r2SCAN+rVV10 gives BaCaBi (P4/nmm) a mean Bader charge on barium atoms of 1.08 e, a mean Bader charge on calcium atoms of 1.21 e and a mean Bader charge on bismuth atoms of -2.29 e. r2SCAN predicts that Pt5Zn4In (P4/mmm) has a mean Bader charge on platinum atoms of -0.71 e, a mean Bader charge on zinc atoms of 0.67 e and a mean Bader charge on indium atoms of 0.85 e. r2SCAN predicts that Nb₅Si₃ (I4/mcm) has a mean Bader charge on niobium atoms of 0.76 e and a mean Bader charge on silicon atoms of -1.26 e. r2SCAN+rVV10 predicts that MgGeTe₂ (R-3m) has a mean Bader charge on magnesium atoms of 1.62 e, a mean Bader charge on germanium atoms of 0.53 e and a mean Bader charge on tellurium atoms of -1.08 e. r2SCAN predicts that NiPd₃Sb₂ (Cmc2₁) has a mean Bader charge on nickel atoms of -0.04 e, a mean Bader charge on palladium atoms of -0.28 e and a mean Bader charge on antimony atoms of 0.44 e. r2SCAN+U predicts that Li₄BiMnO₆ (C2) has a mean Bader charge on lithium atoms of 0.91 e, a mean Bader charge on bismuth atoms of 2.53 e, a mean Bader charge on manganese atoms of 1.80 e and a mean Bader charge on oxygen atoms of -1.33 e. r2SCAN gives Ca₆In₅N (R-3c) a mean Bader charge on calcium atoms of 1.35 e, a mean Bader charge on indium atoms of -1.20 e and a mean Bader charge on nitrogen atoms of -2.10 e. r2SCAN+U predicts that Fe₄O₅ (Cmcm) has a mean Bader charge on iron atoms of 1.67 e and a mean Bader charge on oxygen atoms of -1.34 e.